Relaxed structures from a DFT study of HCO adsorbed on Ru(0001) precovered with 1.3 dmpd per nm²

They can include metastable forms and reference structures, such as a clean host or a free molecule. Learned potentials proposed many of the starting structures, and made any amorphous part.

A slab (C15H23ORu100), relaxed in rev-vdW-DF2 with the first 50 atoms held:
139
Lattice="13.5531 0 0 -6.7765 11.7373 0 0 0 25" pbc="T T F"
Ru 0 1.565 6
Ru 2.711 1.565 6
Ru 5.421 1.565 6
Ru 8.132 1.565 6
Ru 10.842 1.565 6
Ru -1.355 3.912 6
Ru 1.355 3.912 6
Ru 4.066 3.912 6
Ru 6.777 3.912 6
Ru 9.487 3.912 6
Ru -2.711 6.26 6
Ru 0 6.26 6
Ru 2.711 6.26 6
Ru 5.421 6.26 6
Ru 8.132 6.26 6
Ru -4.066 8.607 6
Ru -1.355 8.607 6
Ru 1.355 8.607 6
Ru 4.066 8.607 6
Ru 6.776 8.607 6
Ru -5.421 10.955 6
Ru -2.711 10.955 6
Ru 0 10.955 6
Ru 2.711 10.955 6
Ru 5.421 10.955 6
Ru 1.355 0.782 8.138
Ru 4.066 0.782 8.138
Ru 6.777 0.782 8.138
Ru 9.487 0.782 8.138
Ru 12.198 0.782 8.138
Ru 0 3.13 8.138
Ru 2.711 3.13 8.138
Ru 5.421 3.13 8.138
Ru 8.132 3.13 8.138
Ru 10.843 3.13 8.138
Ru -1.355 5.477 8.138
Ru 1.355 5.477 8.138
Ru 4.066 5.477 8.138
Ru 6.777 5.477 8.138
Ru 9.487 5.477 8.138
Ru -2.711 7.825 8.138
Ru 0 7.825 8.138
Ru 2.711 7.825 8.138
Ru 5.421 7.825 8.138
Ru 8.132 7.825 8.138
Ru -4.066 10.172 8.138
Ru -1.355 10.172 8.138
Ru 1.355 10.172 8.138
Ru 4.066 10.172 8.138
Ru 6.777 10.172 8.138
Ru 8.129 1.573 10.247
Ru -4.062 8.617 10.231
Ru 5.421 10.96 10.247
Ru -0.012 1.567 10.276
Ru 2.701 1.562 10.271
Ru 5.421 1.559 10.266
Ru 10.852 1.573 10.278
Ru -1.356 3.91 10.27
Ru 1.345 3.921 10.283
Ru 4.066 3.914 10.268
Ru 6.771 3.905 10.278
Ru 9.492 3.915 10.291
Ru -2.714 6.258 10.269
Ru 0.001 6.254 10.271
Ru 2.712 6.262 10.276
Ru 5.417 6.255 10.268
Ru 8.12 6.267 10.275
Ru -1.354 8.606 10.279
Ru 1.358 8.607 10.266
Ru 4.065 8.606 10.283
Ru 6.787 8.604 10.265
Ru -5.428 10.945 10.274
Ru -2.704 10.961 10.276
Ru 0.004 10.951 10.276
Ru 2.702 10.954 10.269
Ru 1.353 0.801 12.321
Ru 4.021 0.771 12.341
Ru 9.479 0.794 12.337
Ru 12.184 0.791 12.348
Ru 2.672 3.139 12.344
Ru 8.161 3.174 12.344
Ru 1.393 5.496 12.335
Ru 4.06 5.514 12.334
Ru 6.774 5.476 12.326
Ru 9.44 5.46 12.324
Ru 0.004 7.827 12.346
Ru 2.706 7.814 12.332
Ru 5.402 7.782 12.347
Ru -4.05 10.186 12.345
Ru -1.356 10.151 12.323
Ru 4.049 10.161 12.349
Ru 6.78 0.727 12.442
Ru 0.038 3.103 12.399
Ru 5.388 3.146 12.416
Ru 10.815 3.112 12.397
Ru -1.354 5.486 12.425
Ru -2.693 7.821 12.354
Ru 8.146 7.799 12.43
Ru 1.374 10.141 12.353
Ru 6.759 10.21 12.47
H -1.336 7.038 13.467
C -1.342 3.938 13.794
C 8.143 0.073 14.126
C 4.22 2.298 14.141
C -4.295 8.703 14.146
C 5.356 10.937 14.1
H 9.063 0.708 14.35
H 4.098 1.175 14.283
H -4.181 9.835 14.271
H 4.418 10.32 14.332
C 6.73 2.092 14.368
C 6.752 8.923 14.368
H 11.967 0.245 14.468
H 7.662 2.69 14.528
C 5.502 2.867 14.545
H 5.818 8.321 14.514
H 1.531 10.781 14.521
C 6.871 0.663 14.564
H 3.333 2.796 14.583
C 7.978 8.139 14.551
H -3.411 8.215 14.599
C 6.611 10.349 14.585
O -1.352 3.819 14.991
H -0.881 10.558 15.142
H 0.779 0.461 15.186
H 4.733 4.762 15.262
H 8.754 6.271 15.336
H 6.5 4.549 15.427
C 5.53 4.037 15.489
H 6.985 6.474 15.475
C 7.949 6.997 15.531
C -6.11 11.161 15.544
C -0.75 11.589 15.516
H 5.036 0.282 15.697
H -5.112 10.74 15.714
H 5.4 3.687 16.53
H 6.929 11.198 16.521
H -0.232 11.529 16.491
H 8.065 7.379 16.563

A slab (C15H23ORu100), relaxed in rev-vdW-DF2 with the first 50 atoms held:
139
Lattice="13.5531 0 0 -6.7765 11.7373 0 0 0 25" pbc="T T F"
Ru 0 1.565 6
Ru 2.711 1.565 6
Ru 5.421 1.565 6
Ru 8.132 1.565 6
Ru 10.842 1.565 6
Ru -1.355 3.912 6
Ru 1.355 3.912 6
Ru 4.066 3.912 6
Ru 6.777 3.912 6
Ru 9.487 3.912 6
Ru -2.711 6.26 6
Ru 0 6.26 6
Ru 2.711 6.26 6
Ru 5.421 6.26 6
Ru 8.132 6.26 6
Ru -4.066 8.607 6
Ru -1.355 8.607 6
Ru 1.355 8.607 6
Ru 4.066 8.607 6
Ru 6.776 8.607 6
Ru -5.421 10.955 6
Ru -2.711 10.955 6
Ru 0 10.955 6
Ru 2.711 10.955 6
Ru 5.421 10.955 6
Ru 1.355 0.782 8.138
Ru 4.066 0.782 8.138
Ru 6.777 0.782 8.138
Ru 9.487 0.782 8.138
Ru 12.198 0.782 8.138
Ru 0 3.13 8.138
Ru 2.711 3.13 8.138
Ru 5.421 3.13 8.138
Ru 8.132 3.13 8.138
Ru 10.843 3.13 8.138
Ru -1.355 5.477 8.138
Ru 1.355 5.477 8.138
Ru 4.066 5.477 8.138
Ru 6.777 5.477 8.138
Ru 9.487 5.477 8.138
Ru -2.711 7.825 8.138
Ru 0 7.825 8.138
Ru 2.711 7.825 8.138
Ru 5.421 7.825 8.138
Ru 8.132 7.825 8.138
Ru -4.066 10.172 8.138
Ru -1.355 10.172 8.138
Ru 1.355 10.172 8.138
Ru 4.066 10.172 8.138
Ru 6.777 10.172 8.138
Ru -1.357 3.898 10.236
Ru 0.004 1.555 10.272
Ru 2.71 1.567 10.287
Ru 5.413 1.571 10.272
Ru 8.12 1.568 10.283
Ru 10.839 1.561 10.275
Ru 1.344 3.917 10.28
Ru 4.066 3.915 10.275
Ru 6.777 3.908 10.258
Ru 9.489 3.92 10.294
Ru -2.699 6.254 10.275
Ru -0.002 6.252 10.259
Ru 2.708 6.263 10.282
Ru 5.422 6.266 10.277
Ru 8.138 6.262 10.278
Ru -4.064 8.611 10.277
Ru -1.359 8.605 10.276
Ru 1.359 8.608 10.282
Ru 4.069 8.606 10.273
Ru 6.779 8.607 10.273
Ru 5.425 10.946 10.263
Ru -5.422 10.965 10.254
Ru -2.708 10.959 10.267
Ru -0.001 10.954 10.275
Ru 2.7 10.953 10.265
Ru 1.371 0.829 12.349
Ru 9.485 0.791 12.335
Ru 2.652 3.136 12.33
Ru 0.001 3.167 12.326
Ru 10.827 3.151 12.324
Ru 1.356 5.471 12.34
Ru 9.47 5.461 12.329
Ru 0.044 7.836 12.323
Ru 2.715 7.824 12.338
Ru 5.391 7.828 12.328
Ru 8.132 7.809 12.34
Ru 1.356 10.134 12.332
Ru -4.061 10.152 12.349
Ru -1.359 10.162 12.34
Ru 4.028 10.158 12.349
Ru 6.782 0.746 12.424
Ru 4.034 0.763 12.35
Ru 12.174 0.795 12.404
Ru 8.175 3.137 12.351
Ru 5.369 3.159 12.445
Ru 4.052 5.512 12.36
Ru 6.777 5.506 12.36
Ru -2.693 7.819 12.36
Ru 6.784 10.125 12.438
Ru -1.355 5.48 12.466
C 5.465 0.165 14.146
C 5.482 4.672 14.129
C -5.355 9.463 14.122
C 4.297 11.71 14.17
H 4.432 0.625 14.287
C -1.813 6.192 14.252
H -4.415 10.08 14.339
H 4.176 10.594 14.319
C 6.808 11.513 14.35
C 6.539 2.443 14.369
H 6.484 5.164 14.362
O -2.469 7.271 14.422
H 0.973 0.372 14.486
C 12.363 0.559 14.527
H 7.521 2.958 14.529
H 4.666 5.321 14.525
H 8.357 8.444 14.539
H 10.2 0.483 14.611
C 6.601 0.992 14.551
C 5.366 3.273 14.565
C 6.941 10.086 14.565
H -1.325 10.887 14.594
H -0.222 2.359 15.234
H 11.553 2.449 15.207
H 3.295 3.372 15.184
H -1.513 5.666 15.188
H 5.955 8.267 15.195
H 1.102 11.13 15.274
C 12.408 1.782 15.408
C 7.602 0.429 15.526
C 4.253 2.947 15.53
C 6.107 9.301 15.548
H 8.511 1.047 15.552
H 4.113 1.872 15.69
H 5.124 9.744 15.742
H 7.174 0.432 16.546
H 12.381 1.489 16.475
H 4.489 3.4 16.511
H 6.646 9.255 16.512

A slab (C15H23ORu100), relaxed in rev-vdW-DF2 with the first 50 atoms held:
139
Lattice="13.5531 0 0 -6.7765 11.7373 0 0 0 25" pbc="T T F"
Ru 0 1.565 6
Ru 2.711 1.565 6
Ru 5.421 1.565 6
Ru 8.132 1.565 6
Ru 10.842 1.565 6
Ru -1.355 3.912 6
Ru 1.355 3.912 6
Ru 4.066 3.912 6
Ru 6.777 3.912 6
Ru 9.487 3.912 6
Ru -2.711 6.26 6
Ru 0 6.26 6
Ru 2.711 6.26 6
Ru 5.421 6.26 6
Ru 8.132 6.26 6
Ru -4.066 8.607 6
Ru -1.355 8.607 6
Ru 1.355 8.607 6
Ru 4.066 8.607 6
Ru 6.776 8.607 6
Ru -5.421 10.955 6
Ru -2.711 10.955 6
Ru 0 10.955 6
Ru 2.711 10.955 6
Ru 5.421 10.955 6
Ru 1.355 0.782 8.138
Ru 4.066 0.782 8.138
Ru 6.777 0.782 8.138
Ru 9.487 0.782 8.138
Ru 12.198 0.782 8.138
Ru 0 3.13 8.138
Ru 2.711 3.13 8.138
Ru 5.421 3.13 8.138
Ru 8.132 3.13 8.138
Ru 10.843 3.13 8.138
Ru -1.355 5.477 8.138
Ru 1.355 5.477 8.138
Ru 4.066 5.477 8.138
Ru 6.777 5.477 8.138
Ru 9.487 5.477 8.138
Ru -2.711 7.825 8.138
Ru 0 7.825 8.138
Ru 2.711 7.825 8.138
Ru 5.421 7.825 8.138
Ru 8.132 7.825 8.138
Ru -4.066 10.172 8.138
Ru -1.355 10.172 8.138
Ru 1.355 10.172 8.138
Ru 4.066 10.172 8.138
Ru 6.777 10.172 8.138
Ru -0.003 1.575 10.263
Ru 2.706 1.569 10.263
Ru 5.421 1.564 10.281
Ru 8.136 1.562 10.268
Ru 10.848 1.568 10.274
Ru -1.348 3.916 10.277
Ru 1.356 3.902 10.26
Ru 4.063 3.91 10.284
Ru 6.777 3.901 10.264
Ru 9.486 3.919 10.257
Ru -2.708 6.257 10.29
Ru 0.002 6.266 10.274
Ru 2.714 6.266 10.279
Ru 5.421 6.26 10.273
Ru 8.134 6.25 10.275
Ru -4.069 8.604 10.282
Ru -1.355 8.61 10.267
Ru 1.345 8.617 10.264
Ru 4.06 8.614 10.277
Ru 6.78 8.604 10.266
Ru 2.71 10.945 10.271
Ru -5.419 10.952 10.264
Ru -2.72 10.958 10.267
Ru -0.001 10.952 10.277
Ru 5.421 10.955 10.271
Ru 6.748 0.738 12.33
Ru 12.197 0.744 12.343
Ru 4.1 0.772 12.324
Ru 9.512 0.757 12.35
Ru 10.831 3.114 12.34
Ru 1.354 5.471 12.342
Ru 9.503 5.512 12.349
Ru -2.715 7.82 12.338
Ru 8.14 7.844 12.33
Ru 5.422 7.872 12.343
Ru -4.035 10.14 12.33
Ru 6.767 10.138 12.343
Ru -1.392 10.188 12.333
Ru 4.071 10.187 12.333
Ru 1.367 0.745 12.397
Ru 2.725 3.111 12.352
Ru 5.382 3.112 12.351
Ru 8.13 3.075 12.44
Ru -1.352 5.522 12.358
Ru 4.041 5.482 12.353
Ru 6.755 5.483 12.411
Ru -0.04 7.842 12.39
Ru 2.717 7.824 12.412
Ru 1.352 10.214 12.406
Ru -0.047 3.165 12.463
H 4.052 7.128 13.457
C 1.359 8.624 13.791
C 9.499 2.403 14.107
C 0.164 4.688 14.143
C 0.134 0.192 14.181
C 5.638 4.653 14.194
H 12.67 0.666 14.327
C 1.247 2.457 14.295
H 10.43 3.024 14.316
H 5.541 3.534 14.325
H 1.178 5.196 14.32
H 2.247 2.968 14.433
C 8.14 4.459 14.358
C 1.301 1.006 14.513
H 9.653 1.377 14.518
H 9.086 5.045 14.498
C 6.923 5.246 14.54
C 8.251 3.028 14.566
C 0.098 3.295 14.597
H 4.758 5.14 14.648
H -0.626 5.336 14.579
H 6.898 10.917 14.628
O 1.276 8.597 14.991
H 3.357 0.928 15.185
H 7.258 1.21 15.196
H 7.901 7.04 15.25
H 6.121 7.135 15.235
H -4.259 11.096 15.217
C 2.388 0.439 15.388
C 6.975 6.466 15.424
C 7.422 2.241 15.551
H 12.29 1.944 15.684
C -0.859 2.964 15.715
H -1.701 3.671 15.725
H 6.447 2.692 15.766
H 2.144 0.596 16.456
H 7.973 2.182 16.507
H 6.954 6.166 16.489
H -0.328 3.074 16.678

A slab (C15H23ORu100), relaxed in rev-vdW-DF2 with the first 50 atoms held:
139
Lattice="13.5531 0 0 -6.7765 11.7373 0 0 0 25" pbc="T T F"
Ru 0 1.565 6
Ru 2.711 1.565 6
Ru 5.421 1.565 6
Ru 8.132 1.565 6
Ru 10.842 1.565 6
Ru -1.355 3.912 6
Ru 1.355 3.912 6
Ru 4.066 3.912 6
Ru 6.777 3.912 6
Ru 9.487 3.912 6
Ru -2.711 6.26 6
Ru 0 6.26 6
Ru 2.711 6.26 6
Ru 5.421 6.26 6
Ru 8.132 6.26 6
Ru -4.066 8.607 6
Ru -1.355 8.607 6
Ru 1.355 8.607 6
Ru 4.066 8.607 6
Ru 6.776 8.607 6
Ru -5.421 10.955 6
Ru -2.711 10.955 6
Ru 0 10.955 6
Ru 2.711 10.955 6
Ru 5.421 10.955 6
Ru 1.355 0.782 8.138
Ru 4.066 0.782 8.138
Ru 6.777 0.782 8.138
Ru 9.487 0.782 8.138
Ru 12.198 0.782 8.138
Ru 0 3.13 8.138
Ru 2.711 3.13 8.138
Ru 5.421 3.13 8.138
Ru 8.132 3.13 8.138
Ru 10.843 3.13 8.138
Ru -1.355 5.477 8.138
Ru 1.355 5.477 8.138
Ru 4.066 5.477 8.138
Ru 6.777 5.477 8.138
Ru 9.487 5.477 8.138
Ru -2.711 7.825 8.138
Ru 0 7.825 8.138
Ru 2.711 7.825 8.138
Ru 5.421 7.825 8.138
Ru 8.132 7.825 8.138
Ru -4.066 10.172 8.138
Ru -1.355 10.172 8.138
Ru 1.355 10.172 8.138
Ru 4.066 10.172 8.138
Ru 6.777 10.172 8.138
Ru 4.074 3.921 10.23
Ru 6.782 8.605 10.226
Ru -2.704 10.947 10.248
Ru 2.709 10.953 10.249
Ru -0.01 1.565 10.278
Ru 2.709 1.574 10.261
Ru 5.41 1.562 10.28
Ru 8.13 1.566 10.268
Ru 10.844 1.565 10.277
Ru -1.354 3.91 10.277
Ru 1.352 3.911 10.267
Ru 6.785 3.911 10.276
Ru 9.492 3.915 10.269
Ru -2.709 6.255 10.268
Ru -0.001 6.252 10.277
Ru 2.716 6.259 10.273
Ru 5.418 6.267 10.277
Ru 8.126 6.267 10.275
Ru -4.074 8.6 10.275
Ru -1.354 8.603 10.269
Ru 1.362 8.611 10.28
Ru 4.078 8.606 10.266
Ru 5.41 10.945 10.281
Ru -5.413 10.964 10.29
Ru -0.008 10.951 10.278
Ru 1.309 0.795 12.341
Ru 6.788 0.816 12.314
Ru 12.234 0.773 12.326
Ru 5.452 3.133 12.346
Ru 8.138 3.122 12.329
Ru 1.371 5.504 12.323
Ru 4.046 5.477 12.336
Ru 6.804 5.462 12.32
Ru 9.444 5.478 12.328
Ru -2.726 7.784 12.338
Ru 0.015 7.822 12.347
Ru 2.688 7.779 12.344
Ru 8.157 7.801 12.346
Ru 6.791 10.189 12.339
Ru 9.473 0.819 12.359
Ru 0 3.116 12.388
Ru 2.691 3.148 12.421
Ru 10.805 3.112 12.396
Ru -1.359 5.492 12.424
Ru 5.434 7.79 12.43
Ru -4.059 10.143 12.351
Ru -1.323 10.144 12.355
Ru 1.318 10.177 12.357
Ru 4.086 0.743 12.466
Ru 4.051 10.209 12.473
H -1.366 7.048 13.465
C -1.381 3.935 13.796
C 4.024 3.661 14.124
C 6.566 8.678 14.122
C -2.739 10.916 14.084
C 2.682 10.951 14.096
H 5.064 3.199 14.263
H 6.697 9.808 14.259
H -3.734 10.386 14.315
H 9.308 0.274 14.442
C 2.964 1.383 14.366
C 4.063 8.936 14.383
H 1.74 10.355 14.351
H 1.978 0.872 14.511
C 2.891 2.839 14.541
H 3.125 8.348 14.537
H -1.908 10.255 14.452
C 4.135 0.556 14.583
H 4.041 4.674 14.568
C 5.28 8.13 14.55
H 7.453 8.178 14.563
C 3.939 10.366 14.584
O -1.414 3.838 14.995
H 6.215 0.504 15.173
H 11.656 0.488 15.175
H 1.69 4.467 15.317
H 6.032 6.253 15.337
H 0.913 2.875 15.421
C 5.247 0.883 15.545
C 1.877 3.398 15.503
H 4.269 6.502 15.541
C 5.251 7 15.547
C 4.783 11.184 15.527
H 5.352 1.956 15.739
H 5.789 10.775 15.675
H 5.04 0.39 16.512
H 2.239 3.284 16.542
H 4.289 11.211 16.516
H 5.413 7.392 16.569
